## F-43m InSb(111)A/R-3m MgB9N(0001)
r2SCAN+rVV10 results
work of separation (WoS): 1.23 J m⁻²
smallest cross-interface atomic separation: 2.26 Å
interface dipole (ID): -0.47 eV